{"compound": "KAgMg₂Cl₆", "space_group": "#26", "method": "r²SCAN+rVV10", "net magnetic moment [μB/atom]": 0.00}